Computed values

In2 N1 Sc6 (Fm3̄m, #225); PET-MAD-S 1.6 (machine-learned potential); compression modulus 75 GPa
Hf2 Nb3 Si4 Ta1 W2 (Pm, #6); PET-OMAD-S (machine-learned potential); compression modulus 176 GPa